| compound | space group | case | functional | remark | result |
|---|---|---|---|---|---|
| hexagonal Ni4PtSn | No. 191 | - | r²SCAN + spin-orbit coupling | - | local orbital moment on Ni for spin quantisation along the c axis 0.030 μB; local orbital moment on Pt for spin quantisation along the c axis 0.045 μB; m_L(Ni) with spins along the a direction 0.028 μB; m_L(Pt) with spins along the a direction 0.031 μB |
| monoclinic C16H10Cl2N2O4 | No. 14 | - | r²SCAN+rVV10 shifted to the HSE06 gap | - | direct contribution to the absorption coefficient at 589 nm 7.1 per μm |
| Sm2UN4 | Pbam | - | r2SCAN | 4f levels left out | ΔH_f (incl. SOC) -1.799 eV atom⁻¹ |
| cubic Ba2MgPtO6 | No. 225 | - | HSE06 | - | theoretical E_gap 0.68 eV |
| orthorhombic V2Ni3Ga | No. 65 | - | r²SCAN + spin-orbit coupling | - | orbital magnetic moment of vanadium with spins along the b axis -0.001 μB; local orbital moment on V for spin quantisation along the c axis -0.004 μB |
| rhombohedral BiCuP2Se6 | No. 148 | - | r²SCAN + spin-orbit coupling | The undoped crystal's own electrons and holes change the coefficient by 10 μV/K or more up to 10¹⁸ per cm³ at 900 K, and the second set's often at heavier doping and lower temperature too. Those values hang on the gap, and on giving electrons and holes the same relaxation time. r2SCAN usually makes a gap too narrow | intrinsic carrier concentration n_i at T = 600 K 1.2e+15 cm^-3 |
| ZrSiO4 | I41/amd | F on O's site next to F on O's site | r2SCAN | - | E(d = 4.93 Å) − E(nearest pair) for q = +2 (lowest found) -0.03 eV |
| In0.125Al0.4375Ga0.4375N/In0.25Al0.75N on GaN(10−10) | - | - | HSE06 + spin-orbit coupling | - | ΔE_c (In0.25Al0.75N relative to In0.125Al0.4375Ga0.4375N) -0.098 eV; theoretical band gap E_g of In0.25Al0.75N 3.526 eV |
| VRh2Pt8 | C2/m | - | r²SCAN + spin-orbit coupling | - | m_L(V) with the spin axis along [0.45 0 1] 0.069 μB; m_L(Rh) with the spin axis along [0.45 0 1] 0.024 μB; m_L(V) with the spin axis along [−0.43 0 1] 0.073 μB; m_L(Rh) with the spin axis along [−0.43 0 1] 0.020 μB |
| orthorhombic TiWO4 | No. 65 | - | r²SCAN+U shifted to the HSE06 gap | - | direct contribution to the absorption coefficient at 589 nm 6.7 per μm |
| orthorhombic K2CdO2 | No. 60 | K_Cd, in the growth that favours it most | r²SCAN with HSE06 band edges | further charges may be stable | formation energy ΔE_f with the Fermi level at the center of the bandgap 0.82 eV |
| tetragonal Rh2FeGa | No. 123 | - | r²SCAN + spin-orbit coupling | - | magnetocrystalline anisotropy coefficient -0.19 MJ/m³; magnetocrystalline anisotropy (MCA) -0.062 meV per magnetic atom |
| tetragonal Sc5Ga2Sb | No. 140 | - | r2SCAN | - | Curie temperature T_C 193 K; mean-field estimate of the ordering temperature 215 K; Weiss temperature 215 K; magnon bandwidth 66 meV |
| trigonal CrSeBr | No. 156 | - | r²SCAN + spin-orbit coupling | - | local orbital moment on Cr for spin quantisation along the c axis 0.004 μB; local orbital moment on Se for spin quantisation along the c axis 0.008 μB; m_L(Cr) with spins along the a direction 0.005 μB; m_L(Se) with spins along the a direction 0.009 μB |
| monoclinic Ba2BiSbO6 | No. 12 | Ba_Bi, in the growth that favours it most | r²SCAN with HSE06 band edges | - | defect formation energy at the valence band maximum (q = 0) 0.95 eV; defect formation energy at the valence band maximum (q = -1) 0.96 eV |
| orthorhombic AuIn2Te | No. 31 | Mössbauer signal from 197Au nuclei | r²SCAN+rVV10 | - | electric quadrupole splitting at the gold nucleus -2.13 mm/s; principal component of the electric field gradient at the gold site -20.1 ×10²¹ V/m²; asymmetry parameter η of the Au EFG tensor 0.04 |